Compound & Case & Functional & Remark & Result \\
\hline
reaction [Sb(C2H4NO2)(OH)2(H2O)](aq) ⇌ [Sb(C2H4NO2)(OH)3]⁻(aq) + H⁺(aq) & ligand, in any protonation state: glycinate & ωB97M-V/SMD//B3LYP-D4 with no outer waters and a literature proton hydration energy & this method missed its lab check; the method's mean absolute error on like measurements is 4.1 log units & pKa (25 °C) 8.2; standard reaction Gibbs energy at 25 °C 46.8 kJ/mol \\
magnesium- and tin-codoped wurtzite AlN, with 25% and 25% of cation sites occupied, respectively & fully relaxed, single Al24Mg12Sn12N48 SQS & r2SCAN & - & vL along c at constant D 8.33 km s⁻¹ \\
a-SiO2 slab with 4.1 surface OH per nm² & reaction O-H* + HfCp(NMe2)3 → O-Hf(C5H5)(NMe2)2* + HNMe2 (HfCp(NMe2)3 = (cyclopentadienyl)tris(dimethylamido)hafnium) at a full inhibitor layer of trimethoxy(phenyl)silane (bound by SiPh(OMe)3 + H* → SiC8H11O2* + CH4O; 2.1 per nm²), 1.45 nm² supercell & rev-vdW-DF2//r2SCAN+rVV10 & not checked against measurements; one patch of a glass that a learned potential made; the slab has a lower form & energy change of reaction from isolated reactants to adsorbed products 0.51 eV; ΔEr for non-interacting reactants going to non-interacting products 0.13 eV \\
P42/nmc tetragonal Hf0.5Zr0.5O2, Ho on 6.25% of cation sites, compensating O vacancies on 1.56% of O sites & fully relaxed, single Hf15Zr15Ho2O63 SQS & PBEsol & the same calculation in r2SCAN+rVV10 missed its lab check & mean static dielectric constant at fixed strain 49.3; lowest principal static κ at fixed strain 22.1; intermediate principal value of the clamped static dielectric tensor 57.1; ε_max^S (static, largest principal value) 68.8 \\